Crystal & Space group & System & Theory & Remark & Principal ²⁷Al hyperfine coupling of smallest magnitude [MHz] & Intermediate-magnitude principal component of A(²⁷Al) [MHz] & ²⁷Al principal hyperfine constant A_ii (largest in magnitude) [MHz] \\
\hline
α-Al2O3 & R-3c & Bi on Al's site, charge -1, spin 1/2, about C3 symmetry, nucleus: Al with 6 O at 1.85 to 2.00 Å, 4.65 Å from the atom with the most spin, mean of 3 alike & HSE & the isotropic part lacks core polarization & 7.03 & 7.20 & 8.97 \\
wurtzite AlN & - & ruthenium substituting for aluminum, charge -1, spin 1, about C3v symmetry, nucleus: Al with 4 N at 1.82 to 1.90 Å, 3.15 Å from the atom with the most spin, mean of 6 alike & HSE & the ground state is unsure; the isotropic part lacks core polarization & 4.52 & 6.01 & 6.60 \\